Calculated properties

[GAM] InGaAl4P2Sb4 [Cm]: atomic volume = 28 Å³ per atom
[SevenNet-0 (machine-learned potential)] tetragonal Ba3SrCu2O4Se2 [I4mm]: atomic volume = 20 Å³ per atom
[DFT (r2SCAN)] MgScTa [I4mm]: atomic volume = 21 Å³ per atom
[mBEEF] MgCdS2 [P-4m2], -3.6% biaxial strain in the (001) plane: atomic volume = 23 Å³ per atom
[r2SCAN+SOC] SrRhGe3 [I4mm], at 5 GPa: atomic volume = 19 Å³ per atom
[DFT (PBEsol)] monoclinic CaAuInGa [C2/m]: atomic volume = 21 Å³ per atom
[DFT (r2SCAN)] hexagonal HfNbN2 [P63/mmc]: atomic volume = 11 Å³ per atom
[DFT (LDA)] Cs2SnH6 [P-3m1]: atomic volume = 16 Å³ per atom